First-principles data

[r2SCAN] trigonal NbTi2SiC4(11-20) surface [P3m1], 4.9 Å thick: surface energy = 2.01 J/m²
[r2SCAN+SOC] orthorhombic Nb5Ge(0 1 0) surface [Cmmm], 20.3 Å thick: work function = 4.85 eV
[r2SCAN] orthorhombic RuWO5 [Pmma]: formation energy = -1.69 eV per atom
[r2SCAN] tetragonal GaNbO4 [I4_1md], Nb_Ga^{0}, 36-atom supercell, referenced to the pure elements: formation energy = -1.49 eV
[r2SCAN0+SOC] InGa3As3Sb [P3m1]: computed widest gap near the Fermi level = 0.787 eV, computed gap between filled and empty levels = 0.787 eV
[r2SCAN+rVV10] monoclinic PdZn3 [C2/m], v_Zn^{0} (site 3 of 3), palladium-rich, 32 atoms/cell (remark: doubtful): formation energy = 0.43 eV
[r2SCAN] MoSi2-type Cr2Al, Ti_Cr, sublattice concentration 1/18: lattice constant a = 2.957 Å, lattice constant c = 8.624 Å, mean distance from the doped site to its 4 nearest neighbours = 2.449 Å, change in volume per atom = 1.764 %
[PBEsol] TiNbO4 [I41md], (110) surface, 4.7 Å film: density of states within about 0.2 eV of the Fermi level = 0.607 states/eV per atom
[LDA] tetragonal ZnGa3Al12 [P4/mmm], v_Ga^{0} (site 2 of 2), 32-atom supercell, referenced to the pure elements (remark: doubtful: it includes the strain energy of another functional's geometry): formation energy = 0.45 eV
[SG4] monoclinic Nb5GaSb2 [C2/c], Zn_Ga, sublattice concentration 1/4: density of states within about 0.4 eV of the Fermi level = 0.582 states/eV per atom
[PBEsol] orthorhombic Sc5Fe2Cu [Fmmm], Li_Cu, sublattice concentration 1/4: substitution energy = 1.07 eV
[PET-OMat-S (machine-learned potential)] rhombohedral CoCu2Al4 [R-3m], Co_Cu^{0}, 28-atom supercell, referenced to the pure elements: formation energy = -0.30 eV
[SevenNet-l3i5 (machine-learned potential)] tetragonal Sr4SbP2 [I-42d], In_Sb, sublattice concentration 1/4: substitution energy = 1.58 eV
[HSE06] trigonal Ti5V7(10-10) surface [P-3m1], 8.6 Å thick (remark: doubtful: it includes the strain energy of another functional's geometry): surface energy = 1.81 J/m²
[r2SCAN] monoclinic In7GaAs4Sb4 [Pm]: lattice constant a = 7.708 Å, lattice constant b = 4.434 Å, lattice constant c = 14.75 Å
[LDA] orthorhombic LiCaAs(0 0 1) surface [Pnma], 3.9 Å thick: ionization energy = 3.05 eV